DFT results

formula	symmetry	system	theory	result
Ni₅Au	#123	-	r2SCAN+SOC	mean density of states in a window of roughly ±0.2 eV centred on EF 1.252 states/eV per atom; maximum site-projected spin moment 0.757 Bohr magnetons; maximum on-site orbital magnetic moment (absolute value) 0.066 Bohr magnetons
HfWTi₂C₄	#47	-	PBEsol	frequency of the lowest Γ-point optical mode (negative values denote imaginary frequencies) 121.9 1/cm
Bi₄As₂Se₃	#164	-	DSH	calculated Eg 0.57 eV
ordered Sr₀.₅Ca₀.₅S	#166	-	LDA	electron effective mass 0.41 m_e
ordered Ti₀.₅Zr₀.₅Si	#12	-	PET-MAD-S 1.6 (machine-learned potential)	incompressibility 114 GPa
Al2BP3	P3m1	+3% uniaxial strain along [0001], other dimensions held	HSE06	calculated minimum direct band gap 2.138 eV
Ra₂ZnSO₆	#225	-	PBEsol	atomic volume 12.6 Å³ per atom
PbSiGe6	I-4	+3% biaxial strain in the (001) plane, other dimensions held	optB86b-vdW	mean density of states in a window of roughly ±0.2 eV centred on EF 0.079 states/eV per atom; total energy per atom referenced to zero strain 16.84 meV per atom; half-trace of the in-plane stress tensor (compression negative) 3.309 GPa